compound  case  theory  remark  result
Mo-on-Al substitutional defect near the amorphous Al2O3/amorphous InGa3Zn2O8 heterointerface  0.0 Å from interface 1 in a-InGa3Zn2O8, coordinated by 5 O  HSE  one site in one model; the glass itself may hold the carrier; includes rebonding  vertical charge transition level above the VBM of amorphous InGa3Zn2O8 (charge +2 → +1) 3.63 eV; E_rel (q: +2 → +1, after the vertical transition) 1.17 eV; vertical charge transition level above the VBM of amorphous InGa3Zn2O8 (charge +1 → +2) 1.15 eV; E_rel (q: +1 → +2, after the vertical transition) 1.31 eV; ΔQ between the relaxed geometries of charge states +2 and +1 4.4 amu^½ Å
near-interfacial O_i defect in an a-HfO2/a-InGa3Zn2O8 stack  in a-HfO2, 0.1 Å from interface 2, nearest neighbours 1 In + 2 O (q = +2) and 2 Ga + 1 In + 1 Zn (q = -2)  HSE  one site in one model; a metastable level; the defect moves or rebonds away from this site; this method missed its lab check; includes rebonding  vertical charge transition level above the VBM of amorphous InGa3Zn2O8 (charge -1 → -2) 3.39 eV; E_rel (q: -1 → -2, after the vertical transition) 1.80 eV; vertical charge transition level above the VBM of amorphous InGa3Zn2O8 (charge -2 → -1) 0.31 eV; E_rel (q: -2 → -1, after the vertical transition) 1.28 eV; ΔQ between the relaxed geometries of charge states -1 and -2 8.6 amu^½ Å